When CuTl$_{3}$As$_{2}$Se$_{2}$ (space group P$\bar{4}$m2) is calculated with DFT-r2SCAN (remark: doubtful), the κ$_{L}$ along the c axis at 300 K is 2.710 W/m·K. We ran DFT-PBEsol on LiBeP (space group P4/nmm) (+1.5% strain applied along the [001] axis) (remark: doubtful) and found that its κ$_{L}$ along the c axis at 300 K is 4.478 W/m·K. We ran DFT-r2SCAN on GeSi$_{3}$ (space group P$\bar{4}$m2) (pressurized to 1 GPa) (remark: doubtful: two programs disagree under PBEsol) and found that its κ$_{L}$ along the c axis at 300 K is 78.51 W/m·K. In the lab, Si0.75Ge0.25 (alloy, amorphous) shows a thermal conductivity of 0.76 W/(m K) (298 K, sputtered film, out-of-plane). We ran DFT-PBEsol on CuAu-ordered GaAlAs2 (space group P-4m2) (remark: doubtful: two programs disagree under PBEsol) and found that its κ$_{L}$ along the c axis at 300 K is 30.54 W/m·K. Experimentally, Al0.5Ga0.5As (alloy, F-43m) has a thermal conductivity of 11 W/(m K) (alloy). When ZnGa2GeN4 (space group I-42m) (+4.5% biaxial strain in the (001) plane) is calculated with DFT-r2SCAN (remark: doubtful: two programs disagree under PBEsol), the κ$_{L}$ along the c axis at 300 K is 57.02 W/m·K. When Cd$_{3}$Zn$_{2}$STe$_{4}$ (space group R3m) is calculated with DFT-PBEsol (remark: doubtful), the κ$_{L}$ along the c axis at 300 K is 2.720 W/m·K. We ran DFT-r2SCAN on Cd2Zn4S3Te3 (space group P3m1) (remark: doubtful) and found that its κ$_{L}$ along the c axis at 300 K is 1.897 W/m·K. We ran DFT-r2SCAN on Ga$_{3}$AlAs$_{3}$Bi (space group R3m) (remark: doubtful; metallic, and in good metals electrons carry most of the heat; the lattice part leaves out scattering by electrons, so may be too high) and found that its κ$_{L}$ along the c axis at 300 K is 6.867 W/m·K. We ran DFT-PBEsol on InGaAl3Sb5 (space group R3m) (remark: doubtful) and found that its κ$_{L}$ along the c axis at 300 K is 8.553 W/m·K. We ran DFT-r2SCAN on In$_{4}$PAsSb$_{2}$ (space group R3m) (remark: doubtful; metallic, and in good metals electrons carry most of the heat; the lattice part leaves out scattering by electrons, so may be too high) and found that its κ$_{L}$ along the c axis at 300 K is 8.039 W/m·K. We ran DFT-r2SCAN on MgAg$_{2}$GeS$_{4}$ (space group P$\bar{4}$2m) (remark: doubtful) and found that its κ$_{L}$ along the c axis at 300 K is 0.866 W/m·K. We ran DFT-r2SCAN on InAl$_{4}$P$_{3}$Bi$_{2}$ (space group R3m) (remark: doubtful) and found that its κ$_{L}$ along the c axis at 300 K is 5.913 W/m·K. When Mg$_{2}$Cd$_{4}$ZnS$_{7}$ (space group R3m) is calculated with DFT-PBEsol (remark: doubtful), the κ$_{L}$ along the c axis at 300 K is 6.133 W/m·K. We ran DFT-r2SCAN on InAlAsBi (space group P-4m2) (remark: doubtful: two programs disagree under PBEsol) and found that its κ$_{L}$ along the c axis at 300 K is 3.497 W/m·K. When Mg3BN3 (space group P4/mmm) is calculated with DFT-PBEsol (remark: doubtful), the κ$_{L}$ along the c axis at 300 K is 10.95 W/m·K. When GaAl$_{4}$As$_{5}$ (space group R3m) is calculated with DFT-r2SCAN (remark: doubtful), the κ$_{L}$ along the c axis at 300 K is 33.06 W/m·K. We ran DFT-r2SCAN on ZnSiN$_{2}$ (zinc silicon nitride) (space group R$\bar{3}$m) (remark: doubtful) and found that its κ$_{L}$ along the c axis at 300 K is 6.626 W/m·K. We ran DFT-r2SCAN on Al$_{4}$PAs$_{2}$Sb (space group R3m) (remark: doubtful) and found that its κ$_{L}$ along the c axis at 300 K is 25.68 W/m·K. We ran DFT-PBEsol on Hg$_{2}$Zn$_{2}$S$_{3}$Se (space group R3m) (remark: doubtful) and found that its κ$_{L}$ along the c axis at 300 K is 0.768 W/m·K. When CaSiTeO$_{6}$ (space group P312) is calculated with DFT-r2SCAN (remark: doubtful), the κ$_{L}$ along the c axis at 300 K is 5.899 W/m·K. We ran DFT-r2SCAN on RbLi2BN2 (space group I4/mmm) (remark: doubtful: two programs disagree under PBEsol) and found that its κ$_{L}$ along the c axis at 300 K is 2.132 W/m·K. We ran DFT-PBEsol on InGaAl4N6 (space group P3m1) (remark: doubtful) and found that its κ$_{L}$ along the c axis at 300 K is 33.71 W/m·K. We ran DFT-r2SCAN on AlBAs$_{2}$ (space group P$\bar{4}$m2) (remark: doubtful: two programs disagree under PBEsol) and found that its κ$_{L}$ along the c axis at 300 K is 36.36 W/m·K. When MoWTe$_{4}$ (space group P$\bar{3}$m1) (superlattice, 2/2 stacking) is calculated with rVV10 (remark: doubtful), the κ$_{L}$ along the c axis at 300 K is 1.251 W/m·K. We ran r²SCAN+D3(BJ) on 1T-hafnium(IV) selenide (remark: doubtful: two programs disagree under rev-vdW-DF2) and found that its κ$_{L}$ along the c axis at 300 K is 2.349 W/m·K. We ran DFT-r2SCAN on Mg$_{3}$Cd$_{3}$S$_{5}$Se (space group P3m1) (remark: doubtful) and found that its κ$_{L}$ along the c axis at 300 K is 5.027 W/m·K. When Y$_{2}$O$_{2}$Te (yttrium oxytelluride) (space group I4/mmm) (pressurized to 2.5 GPa) is calculated with DFT-PBEsol (remark: doubtful), the κ$_{L}$ along the c axis at 300 K is 3.748 W/m·K. We ran DFT-PBEsol on Ga3PAs2 (space group I-4m2) (remark: doubtful: two programs disagree under PBEsol) and found that its κ$_{L}$ along the c axis at 300 K is 25.22 W/m·K. We ran DFT-r2SCAN on Mg$_{2}$Zn$_{3}$S$_{3}$Te$_{2}$ (space group R3m) (remark: doubtful) and found that its κ$_{L}$ along the c axis at 300 K is 3.734 W/m·K. When LuZnAsO (space group P4/nmm) is calculated with DFT-PBEsol (remark: doubtful: two programs disagree under PBEsol), the κ$_{L}$ along the c axis at 300 K is 2.205 W/m·K.